α-cristobalite SiO2(101) with 4.9 F per nm², etch step (*O)SiF3 + *Si-F → *O-*Si + SiF4(g) (SiF4 leaving, with a neighbour's F; once the site has reacted with 2 HF), 1.63 nm² cell
functional: r2SCAN+rVV10
remark: this method missed its lab check on barriers; a lower path may exist
activation energy: 3.03 eV
barrier for the reverse step, starting from the adsorbed products: 0.36 eV

clean Si(001)-2×1, reaction BH3(g) → BH2* + H* (dissociative adsorption; BH2 goes to the Ge atom and H to the Si atom) at the two atoms of one dimer (bare Si and bare Ge), 2.36 nm² cell
functional: RPBE//r2SCAN+rVV10
remark: r2SCAN+rVV10 missed its lab check on barriers
activation energy from the adsorbed state: 0.12 eV
transition-state energy relative to the separated reactants: -1.14 eV

hydroxylated m-ZrO2(-111) with 4.5 bridging OH/nm², reaction MoCl5 → MoCl4* + Cl*, lateral cell area: 1.33 nm²
functional: optB88-vdW//r2SCAN+rVV10
remark: r2SCAN+rVV10 missed its lab check on barriers; an unconfirmed saddle; includes a rearrangement of the surface; other bonds change too; the saddle may be that of another motion
activation barrier from the adsorbed state: 0.28 eV

bare amorphous InGaZnO4, reaction Hf(NMe2)3* → Hf(NMe2)2* + NMe2* (further dissociation; following Hf(NMe2)4 → Hf(NMe2)3* + NMe2*; the grafted Hf is bonded to two O of the surface), 1.16 nm² slab cell
functional: RPBE//r2SCAN+rVV10
remark: not checked against measurements; one patch of a glass that a learned potential made; other bonds change too
forward barrier from an intermediate state: 1.08 eV
reverse reaction barrier measured from an intermediate: 1.00 eV

otherwise unpassivated Si(001)-(2×1), reaction Br* + H* → HBr(g) (recombinative desorption) at facing atoms of two dimer rows (Si-Br and Si-H), 2.36 nm² slab cell
functional: rev-vdW-DF2//r2SCAN+rVV10
remark: r2SCAN+rVV10 missed its lab check on barriers; a spin crossing wasn't calculated; a state with two lone dangling bonds may have a lower, spin-polarized form; no saddle was found
activation energy: 2.35 eV

Ti(0001) whose terrace holds 0.8 Cl atoms per nm², etch step *Ti + *Cl → TiCl(g) (the Ti is an adatom, and takes Cl from the terrace), lateral cell area of 1.19 nm²
functional: r2SCAN+rVV10
remark: not checked against measurements; r2SCAN+rVV10's magnetism here may be an artefact; the saddle may be that of another motion
activation energy: 0.22 eV
barrier for the reverse step, starting from the adsorbed products: 0.18 eV

a-SiC:H with 42 at.% H (modeled as Si40C44H60), reaction Si-H + NH3 → Si-NH2 + H2 of one molecule with one Si-H bond, at the bond giving the lowest saddle point located
functional: PBE0-D3(BJ) on r2SCAN+rVV10 geometries
remark: barely checked against measurements; the glass is a bond-switching model; probably about 0.2 eV too low, to judge by coupled cluster on molecules
activation energy relative to the molecule's lowest-energy state next to the bond: 1.40 eV

adsorbate-free InP(001) in the 2×4 mixed-dimer structure, reaction In(CH3)3(g) → In(CH3)2* + CH3* (dissociative adsorption; In(CH3)2 goes to the P atom and CH3 to the In atom) at the two atoms of one dimer (bare In and bare P), 2.77 nm² slab cell
functional: ωB97M-V//r2SCAN+rVV10
remark: r2SCAN+rVV10 missed its lab check on barriers
activation energy from the adsorbed state: 0.31 eV
transition-state energy relative to the separated reactants: -0.61 eV
energy barrier of the reverse step: 0.77 eV

fluorinated α-Al2O3(0001) with 15.3 F/nm², ligand transfer F* + Al(CH3)3 → CH3* + AlF(CH3)2, which hands CH3 to a top Al atom (originally bonded to 3 O and 3 F), lateral cell area of 1.37 nm²
functional: rev-vdW-DF2//r2SCAN+rVV10
remark: r2SCAN+rVV10 missed its lab check on barriers; a surface atom is also pulled from its site
activation energy from the adsorbed state: 1.39 eV
transition-state energy relative to the separated reactants: 1.04 eV
barrier for the reverse step, starting from the adsorbed products: 0.84 eV

unpassivated, adsorbate-free Si(001) surface, 2×1, reaction C (second layer) + Si (top layer) → C (top layer) + Si (second layer) (direct exchange between the top two layers; the two bonded atoms swap places directly, with no adatom or vacancy to help), 2.36 nm² slab cell
functional: HSE06-D3(BJ)//r2SCAN+rVV10
remark: not checked against measurements; a bare dimer is flat rather than buckled in some state; a structure isn't fully relaxed; its electronic state is in doubt
forward barrier from an intermediate state: 1.91 eV
reverse reaction barrier measured from an intermediate: 2.39 eV
effective energy barrier (largest climb from any state to any later state on the path): 2.01 eV

amorphous Si3N4 with 4.3 F and 4.3 NH per nm², reaction N-H* + MoF6 → N-MoF5* + HF, 1.16 nm² cell
functional: rev-vdW-DF2//r2SCAN+rVV10
remark: r2SCAN+rVV10 missed its lab check on barriers; its edge-sharing tetrahedra may be unusually reactive; one patch of a glass that a learned potential made; the slab has a lower form
activation barrier from the adsorbed state: 0.92 eV
transition-state energy relative to the separated reactants: 0.61 eV

hydroxylated monoclinic HfO2(001), with 7.6 bridging OH per nm², reaction O-H* + InMe3 → O-InMe2* + CH4 (first ligand exchange), periodic cell with a 1.06 nm² cross section
functional: HSE06-D3(BJ)//r2SCAN+rVV10
remark: r2SCAN+rVV10 missed its lab check on barriers
activation energy from the adsorbed state: 0.59 eV
transition-state energy relative to the separated reactants: -0.69 eV
ΔE‡_rev (adsorbed products → TS): 1.73 eV
overall ΔE‡ including the desorption step (greatest rise from any state to any that follows it): 0.59 eV

clean TiN(100), reaction [C4H9S]* + Hf(NMe2)4 → NMe2* + [C4H9S]Hf(NMe2)3 (Hf(NMe2)4 = tetrakis(dimethylamido)hafnium) at a full inhibitor layer of butanethiol (bound by BuSH → C4H9S* + ½ H2; 5.6 per nm²), lateral cell area: 1.78 nm²
functional: r2SCAN+rVV10
remark: not checked against measurements; from a constrained structure, not a true saddle; its electronic state is in doubt; the reference layer relaxed to a lower form
activation barrier from the adsorbed state: 6.65 eV

amorphous TiO2 with 4.1 OH per nm², reaction MoOF4 → MoOF3* + F*, 1.46 nm² cell
functional: HSE06-D3(BJ)//r2SCAN+rVV10
remark: r2SCAN+rVV10 missed its lab check on barriers; a lower path may exist; one patch of a glass that a learned potential made
activation barrier from the adsorbed state: 0.60 eV
transition-state energy relative to the separated reactants: -0.78 eV

clean MgO(100) surface, etch step CHF3(g) → CHF2 (on 1 Mg and 1 O) + F (on 1 Mg) (CHF3 breaking its C-F bond), periodic slab with a lateral area of 1.41 nm²
functional: rev-vdW-DF2//r2SCAN+rVV10
remark: not checked against measurements
activation energy from the adsorbed state: 2.32 eV
transition-state energy relative to the separated reactants: 2.07 eV
E_a (reverse): 2.18 eV
overall reaction barrier, taken as the greatest climb from any state to one after it: 2.32 eV

clean AlN(10-10), etch step (*Cl)2(*N)AlCl → the surface without it + AlCl3(g) (AlCl3 leaving; once the site has reacted with 3 Cl2), lateral cell area of 0.93 nm²
functional: RPBE//r2SCAN+rVV10
remark: not checked against measurements; no saddle was found
activation energy: 1.08 eV